Simulation summary

Ga-Zn-O in the amorphous phase (Ga:Zn at. ratio 2:1), Ga atom (neighbours O at 1.81, 1.82 and 1.84 Å; nearest metal Ga at 2.75 Å; 2.63 Å from the defect) at an O vacancy (charge +1; the missing O was bonded to 3 Ga; nearest metals Ga at 1.5 Å, Ga at 2.2 Å, Ga at 2.6 Å, Zn at 3.3 Å and Ga at 3.3 Å)
functional: LAK on r2SCAN geometries
remark: not checked against measurements; a learned potential made the glass; the isotropic part lacks core polarization; this form is never the stable one in HSE06
Fermi contact term of the ⁶⁹Ga nucleus: 822 MHz
smallest-magnitude principal value of the ⁶⁹Ga hyperfine tensor: 759 MHz
principal value of A(⁶⁹Ga) with the second-largest magnitude: 761 MHz
largest-magnitude principal value of the ⁶⁹Ga hyperfine tensor: 944 MHz

Ga2O3 in the amorphous phase, Ga atom (neighbours O at 1.88, 1.89, 1.95, 1.98 and 2.04 Å; nearest metal Ga at 2.84 Å; 3.56 Å from the defect) at an O vacancy (charge +1; the missing O was bonded to 3 Ga; nearest metals Ga at 1.8 Å, Ga at 1.8 Å, Ga at 1.9 Å, Ga at 3.4 Å and Ga at 3.5 Å)
functional: LAK on r2SCAN geometries
remark: not checked against measurements; a learned potential made the glass; the isotropic part lacks core polarization; this form is never the stable one in HSE06
Fermi contact term of the ⁶⁹Ga nucleus: 31.0 MHz
smallest-magnitude principal value of the ⁶⁹Ga hyperfine tensor: 28.6 MHz
principal value of A(⁶⁹Ga) with the second-largest magnitude: 29.0 MHz
largest-magnitude principal value of the ⁶⁹Ga hyperfine tensor: 35.4 MHz

Ga-Zn-O in the amorphous phase (Ga:Zn at. ratio 1:1), Ga atom (neighbours O at 1.80, 1.82 and 1.84 Å; nearest metal Zn at 2.77 Å; 1.89 Å from the defect) with the most spin in its sphere at an O vacancy (charge +1; the missing O was bonded to 2 Ga and 2 Zn; nearest metals Ga at 1.9 Å, Zn at 1.9 Å, Zn at 2.5 Å, Zn at 3.0 Å and Ga at 3.1 Å)
functional: r2SCAN
remark: not checked against measurements; a learned potential made the glass; this method's Ga and In couplings were 30 to 70% too small in two measured radicals; the isotropic part lacks core polarization; this form is never the stable one in HSE06
Fermi contact term of the ⁶⁹Ga nucleus: 961 MHz
smallest-magnitude principal value of the ⁶⁹Ga hyperfine tensor: 912 MHz
principal value of A(⁶⁹Ga) with the second-largest magnitude: 916 MHz
largest-magnitude principal value of the ⁶⁹Ga hyperfine tensor: 1055 MHz

In-Ga-O in the amorphous phase (In:Ga at. ratio 1:1), Ga atom (neighbours O at 1.83, 1.85, 1.85 and 1.88 Å; nearest metal Ga at 3.08 Å; 5.22 Å from the defect) at an O vacancy (charge +1; the missing O was bonded to 3 In; nearest metals In at 2.0 Å, In at 2.1 Å, In at 2.5 Å, Ga at 3.4 Å and In at 3.4 Å)
functional: HSE06 on r2SCAN geometries
remark: not checked against measurements; a learned potential made the glass; this method's Ga and In couplings were 30 to 70% too small in two measured radicals; the isotropic part lacks core polarization; this form is never the stable one in HSE06
Fermi contact term of the ⁶⁹Ga nucleus: 27.2 MHz
smallest-magnitude principal value of the ⁶⁹Ga hyperfine tensor: 25.7 MHz
principal value of A(⁶⁹Ga) with the second-largest magnitude: 25.9 MHz
largest-magnitude principal value of the ⁶⁹Ga hyperfine tensor: 30.0 MHz